DFT results

According to r²SCAN, MgCo7 (Fm-3m, cubic) has a magnetization M of 1.5 μB per atom. At the r2SCAN+rVV10 level, PbI2 (lead iodide) (R-3, rhombohedral) shows a magnetization M of 0.0 μB per atom. According to r²SCAN, InNb2CTe2 (P-3m1, trigonal) has a magnetization M of 0.0 μB per atom. According to r²SCAN, EuBi2O4Cl (P4/mmm, tetragonal) has a magnetization M of 0.0 μB per atom.